Formula	Case	Theory	Remark	Result
non-crystalline InGaZnO4	In atom (bonded to 5 O; 3.40 Å from the defect) at interstitial H (charge -1; as H on metal; nearest metals Zn at 1.8 Å, In at 2.0 Å, Ga at 2.8 Å, Ga at 3.1 Å and In at 3.2 Å)	r2SCAN	such values missed their lab check, which had only other elements; a learned potential made the glass; usually not the lowest form at this charge	¹¹⁵In quadrupolar coupling constant C_Q 199 MHz; electric field gradient asymmetry parameter 0.47
amorphous InGaZnO_x (In/Ga/Zn molar ratio 5/1/6)	In atom (bonded to 4 O; to 5 O without the defect; 2.49 Å from the defect) at an O vacancy holding one H (charge +1; as H on metal; the missing O was bonded to 1 In, 1 Ga and 1 Zn; nearest metals Ga at 1.8 Å, Zn at 2.0 Å, In at 2.5 Å, Zn at 3.3 Å and In at 3.8 Å)	HSE06 on r2SCAN geometries	such values missed their lab check, which had only other elements; a learned potential made the glass; the sign means little, as η is near 1	¹¹⁵In quadrupolar coupling constant C_Q -269 MHz
non-crystalline In2O3	In atom (bonded to 6 O at 2.03 to 2.36 Å), undefected host, quenched structure no. 1	LAK on r2SCAN geometries	such values missed their lab check, which had only other elements; a learned potential made the glass	¹¹⁵In quadrupolar coupling constant C_Q -276 MHz
amorphous In-Ga oxide (In:Ga = 3:1)	In atom (bonded to 5 O at 2.10 to 2.24 Å), defect-free, quenched sample 2	r2SCAN with semicore states	such values missed their lab check, which had only other elements; a learned potential made the glass	¹¹⁵In quadrupolar coupling constant C_Q 297 MHz
amorphous InGaZnO_x (In/Ga/Zn molar ratio 2/1/1)	In atom (bonded to 6 O; 2.99 Å from the defect) at interstitial H (charge +1; as a hydroxyl; nearest metals In at 2.4 Å, In at 2.5 Å, Ga at 2.6 Å, In at 2.8 Å and In at 3.0 Å)	HSE06 on r2SCAN geometries	such values missed their lab check, which had only other elements; a learned potential made the glass	¹¹⁵In quadrupolar coupling constant C_Q -186 MHz